DFT results

Co₉B₂Ge₄ (I4̄2m, tetragonal), neutral O interstitial, cell size N_atoms = 30; DFT-r2SCAN; mean density of states in a window of roughly ±0.4 eV centred on E_F: 0.495 states/eV per atom; spin polarisation in the vicinity of the Fermi level: -25.16 %; total magnetization of the cell: 14.94 μ_B; largest atomic spin magnetic moment: 1.306 μ_B
ordered InAs₀.₂Sb₀.₈ (C2/m, monoclinic); SOGGA; mean density of states in a window of roughly ±0.4 eV centred on E_F: 0.556 states/eV per atom
Y₈AsP₃Te₄ (R3̄m, rhombohedral), Sc replacing Y (next to 1 As, 2 P and 3 Te), 1 of 16 replaced; DFT-r2SCAN; mean density of states in a window of roughly ±0.4 eV centred on E_F: 0.355 states/eV per atom
Ag₉ZnIn₂ (P4/mmm, tetragonal), neutral In antisite on the Ag site (site 3 of 4), cell size N_atoms = 24; BLYP; mean density of states in a window of roughly ±0.4 eV centred on E_F: 0.274 states/eV per atom
HfRhSi (Pnma, orthorhombic), neutral Rh vacancy, cell size N_atoms = 24; DFT-r2SCAN; mean density of states in a window of roughly ±0.4 eV centred on E_F: 0.585 states/eV per atom
YAu2GaAl (P4/nmm); r²SCAN+SOC; mean density of states in a window of roughly ±0.4 eV centred on E_F: 0.408 states/eV per atom
NbWMo₂Te₈ (Pm, monoclinic), Sb replacing Te (site 7 of 8), 1 of 32 replaced; HSE06+D3(BJ); mean density of states in a window of roughly ±0.4 eV centred on E_F: 0.240 states/eV per atom
TiS (titanium monosulfide) (P6̄m2, hexagonal), Sn replacing Ti, 1 of 18 replaced; DFT-HSE06; mean density of states in a window of roughly ±0.4 eV centred on E_F: 0.181 states/eV per atom